First-principles data

Crystal & Symmetry & System & Method & Remark & Calculated bandgap [eV] & measured \\
\hline
rhombohedral As$_2$O$_3$ & R3m & - & DFT (LDA) & - & 3.19 & As2O3 (phase not stated): band gap = 4.0 eV \\
monoclinic As$_4$Te$_5$ & P2$_1$/m & 1 GPa & rev-vdW-DF2 & doubtful: the gap is so narrow that the bands may be crossed or inverted & 0.10 & - \\
RbKMoCl4Br2 & C2 & -2.4% uniaxial strain along [001] & HISS & - & 2.10 & - \\
rhombohedral Rb$_4$BeAsP & R3m & at the lattice parameters of Cs$_4$BeAsP & DFT-HSE06 & - & 1.12 & - \\
CsAgPtF6 & P312 & - & DD-r²SCANH & - & 6.75 & - \\
LuNi5 & P6/mmm & +3% uniaxial strain along [0001] & DFT-HSE06 & - & 0.00 & - \\
orthorhombic TiRh$_5$ & Cmmm & - & DFT-r2SCAN & - & 0.00 & - \\
monoclinic Au$_2$HgSiSSe$_3$ & Cm & - & GW (G₀W₀@PBEsol) & - & 0.98 & - \\
ZnScAlSe2Te2 & C2 & - & DFT-HSE06 & - & 1.58 & - \\
cubic Ca$_2$ScBiO$_6$ & Fm$\bar{3}$m & - & QSGW & - & 5.52 & - \\
trigonal CdHg$_3$Zn$_4$Se$_8$ & P3m1 & - & GW (G₀W₀@r²SCAN) & - & 0.52 & - \\
tetragonal LaPt$_2$GeSb & P4/nmm & - & DFT-HSE06 & - & 0.00 & - \\